Computed values

* Σ79 (10 7 3)[-111] symmetric tilt grain boundary in bcc W: RPBE (remark: not checked against measurements) W_sep 4.18 J/m²
* Σ3 asymmetric tilt GB in fcc Au, (55-7) plane of one grain facing (-1-13) of the other, tilt axis [1-10]: r²SCAN (remark: not checked against measurements; a lower structure may exist; may depend on the cell's size) W_sep 1.63 J/m²
* bcc Mo(110)/C/bcc Mo(110) junction with 12.5 C atoms per nm², listed from the bottom up, close-packed rows parallel: PBEsol (remark: the same calculation in r2SCAN missed its lab check; an idealized interface; the parted faces rebuild; a lower structure may exist) work of separation W_sep at the weakest plane 5.38 J/m²
* Σ77 (645)[11-2] symmetric tilt grain boundary in fcc Ir: PBEsol (remark: not checked against measurements) W_sep 4.32 J/m²